Calculated properties

formula  space group  method  ħω_p [eV]  Fermi velocity vF (rms) [×10⁵ m/s]  ρλ [×10⁻¹⁶ Ω m²]  plasma frequency along the direction where it is lowest [eV]  maximum plasma frequency [eV]  resistivity–mean free path product along the best axis [×10⁻¹⁶ Ω m²]
trigonal Ba2Rh3  P-3m1  r²SCAN+rVV10  2.69  2.28  21.6  1.30  3.16  15.5
Hf3Nb3Sn2  R32  r2SCAN  3.39  2.67  12.6  3.28  3.45  12.2
tetragonal YPtAu2  I4/mmm  r2SCAN  5.06  7.30  15.1  4.89  5.14  15.0
rhombohedral Sc2CBi  R-3m  r2SCAN  4.25  6.97  22.9  1.25  5.13  16.1